DFT results

Q: What does r2SCAN+rVV10 give for the etch step (*Si)(*SiH)2Si• + CF4(g) → (*Si)(*SiH)2SiF + CF3(g) (the dangling bond taking F from CF4) on Si(110) with a monolayer of H (one on each outermost Si atom) (supercell cross-section 1.25 nm²)?
A: The change in surface-normal dipole per cell at the TS vs. the pre-reaction surface (outward positive) is 0.13 e Å, the Hirshfeld (stockholder) charge of the reacting silicon atom in the activated complex is 0.08 e, the Hirshfeld (stockholder) charge of the reacting carbon atom in the activated complex is 0.33 e, the Hirshfeld (stockholder) charge of the reacting fluorine atom in the activated complex is -0.16 e and the Δμ per cell along the outward normal (final minus initial surface, any gaseous product removed) is -0.09 e Å.